Computed values

Mo5Cr3N8 in Pmm2, no. 25, neutral Mo vacancy defect (Vac_Mo) (site 3 of 4), 32-atom host supercell by HSE -> electronic density of states near the Fermi level (within about 0.4 eV) 0.316 states/eV per atom
Ti2Co in Fd-3m, no. 227, substitutional Bi impurity at the Ti site (Bi_Ti) (6-fold site), 1 in every 16 substituted by vdW-DF2 -> electronic density of states near the Fermi level (within about 0.4 eV) 1.183 states/eV per atom
Cu2Al3 in P-3m1, no. 164 by v2-sregTM -> electronic density of states near the Fermi level (within about 0.4 eV) 0.259 states/eV per atom
TiW7 in P-4m2, Re substituting for W (site 2 of 3), 1 in 28 by GGA-PBEsol -> electronic density of states near the Fermi level (within about 0.4 eV) 0.613 states/eV per atom
Mg3AgCu2 in P4/mmm, neutral Cu vacancy, 24-atom cell by HSE -> electronic density of states near the Fermi level (within about 0.4 eV) 0.277 states/eV per atom
Pd5Au2Cu in Pbam, no. 55 by HSE12s -> electronic density of states near the Fermi level (within about 0.4 eV) 0.521 states/eV per atom
Ti2TaGe2 in P4/mbm, no. 127, neutral Ti vacancy defect (Vac_Ti), 30-atom host supercell by HSE -> electronic density of states near the Fermi level (within about 0.4 eV) 0.399 states/eV per atom
Ni5Al in P-62m, Sn substituting for Al, 1 in 6 by r²SCAN -> electronic density of states near the Fermi level (within about 0.4 eV) 1.060 states/eV per atom, spin polarization near EF -55.94 %, net magnetic moment of the simulation cell (spin only) 13.17 Bohr magnetons, largest atomic spin magnetic moment 0.584 Bohr magnetons
Co5Pt6Cu in Cmmm, no. 65 by r²SCAN -> electronic density of states near the Fermi level (within about 0.4 eV) 0.762 states/eV per atom, spin polarization near EF -58.58 %, largest atomic spin magnetic moment 2.229 Bohr magnetons
β1-Cu3Al in Fm-3m, no. 225, substitutional Hf impurity at the Al site (Hf_Al), 1 in every 8 substituted by PBEsol+SOC -> electronic density of states near the Fermi level (within about 0.4 eV) 0.326 states/eV per atom
Sc2Cu2Si3 in P21/m, no. 11, neutral Cu-on-Sc antisite (Cu_Sc) (12-fold site), 28-atom host supercell by GGA-PBEsol -> electronic density of states near the Fermi level (within about 0.4 eV) 0.263 states/eV per atom
Ca2Au3InAl4 in P-4m2 by HSE -> electronic density of states near the Fermi level (within about 0.4 eV) 0.356 states/eV per atom
TiNb2WC2 in Pm, no. 6, neutral C vacancy defect (Vac_C) (next to 2 Nb, 1 Ti and 3 W), 24-atom host supercell by rev-vdW-DF2 -> electronic density of states near the Fermi level (within about 0.4 eV) 0.674 states/eV per atom
zirconium monophosphide (ZrP) in R3m, no. 160, neutral native Zr interstitial (Zr_i), 28-atom host supercell by DFT-LDA -> electronic density of states near the Fermi level (within about 0.4 eV) 0.375 states/eV per atom
Ti2PtSi2 in P4/mbm, no. 127 by r²SCAN -> electronic density of states near the Fermi level (within about 0.4 eV) 0.565 states/eV per atom, Hill shear modulus 104.5 GPa, VRH Young's modulus 263.0 GPa, elastic modulus C11 343.2 GPa, elastic modulus C12 127.5 GPa, elastic modulus C13 125.2 GPa
Ba2MgCu2 in P4/mbm by GGA-PBEsol -> electronic density of states near the Fermi level (within about 0.4 eV) 0.667 states/eV per atom
Ti3Ir2NiGa3 in P-62m, no. 189 by HSE -> electronic density of states near the Fermi level (within about 0.4 eV) 0.146 states/eV per atom
BaSnOsO6 in C2 by GGA-PBEsol -> electronic density of states near the Fermi level (within about 0.4 eV) 0.664 states/eV per atom
NiCu2Si in I-4m2, neutral Ni vacancy, 32-atom cell by r2SCAN+rVV10 -> electronic density of states near the Fermi level (within about 0.4 eV) 0.385 states/eV per atom
Ti3Nb13 in Amm2 by r2SCAN+SOC -> electronic density of states near the Fermi level (within about 0.4 eV) 1.455 states/eV per atom
CrFe3Sb4 in P-3m1, no. 164, substitutional In impurity at the Sb site (In_Sb) (next to 3 Cr and 3 Fe), 1 in every 16 substituted by TM -> electronic density of states near the Fermi level (within about 0.4 eV) 0.839 states/eV per atom, spin polarization near EF -29.74 %, net magnetic moment of the simulation cell (spin only) 33.83 Bohr magnetons, largest atomic spin magnetic moment 2.945 Bohr magnetons
Ti5Al2CN2 in R-3m, no. 166 by r2SCAN+rVV10+SOC -> electronic density of states near the Fermi level (within about 0.4 eV) 0.426 states/eV per atom
Rh5Pt2 in I4/mmm by GGA-PBEsol -> electronic density of states near the Fermi level (within about 0.4 eV) 1.425 states/eV per atom
Ti5Ru4Cu in P4/m, no. 83, neutral Ti vacancy defect (Vac_Ti) (next to 8 Ru), 30-atom host supercell by HSE -> electronic density of states near the Fermi level (within about 0.4 eV) 0.447 states/eV per atom
ZrMn4In in F-43m, no. 216, substitutional Hf impurity at the Zr site (Hf_Zr), 1 in every 4 substituted by GGA-PBEsol -> electronic density of states near the Fermi level (within about 0.4 eV) 1.268 states/eV per atom, spin polarization near EF 27.36 %, net magnetic moment of the simulation cell (spin only) 8.304 Bohr magnetons, largest atomic spin magnetic moment 0.778 Bohr magnetons
TaNbSi in Fmmm by rMS-RPBEl -> electronic density of states near the Fermi level (within about 0.4 eV) 0.635 states/eV per atom
Hf2WAlGa2 in C2/m by GGA-PBEsol -> electronic density of states near the Fermi level (within about 0.4 eV) 0.568 states/eV per atom, Hill shear modulus 93.68 GPa, VRH Young's modulus 234.3 GPa, maximum phonon frequency at Γ (simulation cell) 421.9 1/cm, enthalpy of mixing ΔH_mix from the R-3m end members Hf2WAl3 and Hf2WGa3 -10.01 meV/atom, Voigt-Reuss-Hill Poisson ratio ν_VRH 0.250
V4Mo3 in R-3m, no. 166, substitutional Ti impurity at the vanadium site (Ti_V) (site 1 of 2), 1 in every 16 substituted by HSE -> electronic density of states near the Fermi level (within about 0.4 eV) 0.729 states/eV per atom
MgAg3ZnGa in P21/m, no. 11, neutral Zn-on-Ga antisite (Zn_Ga), 36-atom host supercell by r2SCAN+D3(BJ)-ATM -> electronic density of states near the Fermi level (within about 0.4 eV) 0.256 states/eV per atom
PdSnF6 in P-31c by r²SCAN (remark: doubtful: the average over energy may be far from the value at the Fermi level itself, and can even change the other way) -> electronic density of states near the Fermi level (within about 0.4 eV) 0.626 states/eV per atom
Pd5Al3 in Pbam, no. 55, substitutional Au impurity at the Pd site (Au_Pd) (next to 5 Al and 7 Pd), 1 in every 20 substituted by GGA-PBEsol -> electronic density of states near the Fermi level (within about 0.4 eV) 0.343 states/eV per atom
AgCu2SbSe4 in I-42m, no. 121, neutral Sb-on-Se antisite (Sb_Se), 32-atom host supercell by r²SCAN -> electronic density of states near the Fermi level (within about 0.4 eV) 0.325 states/eV per atom